Simulation summary

HISS run on Ba2OHI(100) in #12, film 12.2 angstroms in thickness finished: calculated direct gap Eg,dir = 4.414 eV
HSE06 run on ScCoTiSi2 in #12, neutral antisite titanium on the silicon sublattice (Ti_Si) (3-fold site), relative to the pure elements, supercell of 30 atoms (remark: doubtful: it includes the strain energy of another functional's geometry) finished: defect formation enthalpy ΔHf = 2.61 eV
HSE06 run on Au5Cu6Zn in #71 finished: electronic DOS in a window of about ±0.4 eV centered on the Fermi energy = 0.234 states/eV per atom
HSE06 run on TaMoN(010) in #8, film 7.3 angstroms in thickness finished: calculated E_gap = 0.00 eV